{"formula": "Li2Ce2Bi3", "sg": "#166", "xc": "GGA-PBE", "maximum local magnetic moment [Bohr magnetons]": 0.71, "μ_0M_s [T]": 0.00, "magnitude of the spin polarisation P at the Fermi energy [%]": 0.0, "lowest energy among non-FM spin configurations, referenced to FM [meV per magnetic atom]": -6}
{"formula": "Ti4Fe3Co5", "sg": "#187", "xc": "r²SCAN", "maximum local magnetic moment [Bohr magnetons]": 2.46, "μ_0M_s [T]": 0.75, "magnitude of the spin polarisation P at the Fermi energy [%]": 35}
{"formula": "VCuZn2Ga2", "sg": "#12", "xc": "r²SCAN", "maximum local magnetic moment [Bohr magnetons]": 2.03, "μ_0M_s [T]": 0.31, "magnitude of the spin polarisation P at the Fermi energy [%]": 22, "lowest energy among non-FM spin configurations, referenced to FM [meV per magnetic atom]": 9}
{"formula": "Eu2AlTaO6", "sg": "#12", "xc": "GGA-PBE", "maximum local magnetic moment [Bohr magnetons]": 6.65, "μ_0M_s [T]": 1.36, "lowest energy among non-FM spin configurations, referenced to FM [meV per magnetic atom]": 1}
{"formula": "CaFe7O12", "sg": "Immm", "xc": "r2SCAN+U", "remark": "the magnetic order is undecided", "maximum local magnetic moment [Bohr magnetons]": 3.93, "μ_0M_s [T]": 0.00, "lowest energy among non-FM spin configurations, referenced to FM [meV per magnetic atom]": -163}
{"formula": "Cs3Cu2O5", "sg": "#12", "xc": "r²SCAN", "remark": "the magnetic order is undecided", "maximum local magnetic moment [Bohr magnetons]": 0.44, "μ_0M_s [T]": 0.00, "lowest energy among non-FM spin configurations, referenced to FM [meV per magnetic atom]": 0.0}
{"formula": "CrNi6As", "sg": "#225", "xc": "GGA-PBE", "maximum local magnetic moment [Bohr magnetons]": 2.31, "μ_0M_s [T]": 0.34, "magnitude of the spin polarisation P at the Fermi energy [%]": 46, "lowest energy among non-FM spin configurations, referenced to FM [meV per magnetic atom]": 95}
{"formula": "LiNiFe3O6", "sg": "#5", "xc": "r2SCAN+U", "maximum local magnetic moment [Bohr magnetons]": 3.97, "μ_0M_s [T]": 1.37, "lowest energy among non-FM spin configurations, referenced to FM [meV per magnetic atom]": -60}